Within PBE0-D3(BJ)//ωB97X-D3(BJ), gas-phase ligand exchange between SiH₂ICH₂CH₃ and Zn(C₂H₅)₂ to form SiH₂(CH₂CH₃)₂ and Zn(C₂H₅)I (remark: not checked against measurements) is found to have a reaction enthalpy at 298 K of -97.3 kJ/mol.
Within ωB97M-V//ωB97X-D3(BJ), the gas-phase protolysis Mo(NH2)2Cl2 + NH3 → Mo(NH2)3Cl + HCl (remark: this method missed its lab check on transition metals' reaction enthalpies) is found to have a reaction enthalpy at 298 K of 70.9 kJ/mol, a Gibbs energy of reaction at 100 °C and 1 bar of 73.2 kJ/mol, a Gibbs energy of reaction at 200 °C and 1 bar of 73.4 kJ/mol, a Gibbs energy of reaction at 300 °C and 1 bar of 73.3 kJ/mol and a Gibbs energy of reaction at 400 °C and 1 bar of 73.0 kJ/mol.
the gas-phase abstraction Ru(cymene)(tmm) + F → Ru(cyclo[C(CH(CH3)2)CHCHC(CH2)CHCH])(tmm) + HF (cymene: p-cymene, tmm: trimethylenemethane) was studied in PBE0-D3(BJ)//ωB97X-D3(BJ) (remark: the same calculation in ωB97M-V missed its lab check on transition metals' reaction enthalpies), where its reaction enthalpy at 298 K equals -182.5 kJ/mol.
the gas-phase oxidative addition TaHCp2 + Cl2 → TaHCp2Cl2 was studied in PBE0-D3(BJ)//ωB97X-D3(BJ) (remark: the same calculation in ωB97M-V missed its lab check on transition metals' reaction enthalpies; strong spin-orbit coupling is left out), where its reaction enthalpy at 298 K equals -447.9 kJ/mol.
TaHBr₄ + H₂ → TaH₂Br₃ + HBr (gas-phase protonolysis) was studied in r²SCAN-D4//ωB97X-D3(BJ) (remark: the same calculation in ωB97M-V missed its lab check on transition metals' reaction enthalpies), where its reaction enthalpy at 298 K equals 138.7 kJ/mol.
Within r²SCAN-D4//ωB97X-D3(BJ), SiHCl₂N(CH₃)₂ + HCl → SiCl₃N(CH₃)₂ + H₂ (gas-phase protonolysis) is found to have a reaction enthalpy at 298 K of -86.5 kJ/mol.
Within r²SCAN-D4//ωB97X-D3(BJ), the gas-phase protolysis Mo(NH2)3Cl2 + NH3 → Mo(NH2)4Cl + HCl (remark: the same calculation in ωB97M-V missed its lab check on transition metals' reaction enthalpies) is found to have a reaction enthalpy at 298 K of 78.8 kJ/mol.
HfCl₄ + CH₃CH₂OH → Hf(CH₃CH₂O)Cl₃ + HCl (gas-phase protonolysis) was studied in r²SCAN-D4//ωB97X-D3(BJ) (remark: the same calculation in ωB97M-V missed its lab check on transition metals' reaction enthalpies), where its reaction enthalpy at 298 K equals -6.5 kJ/mol.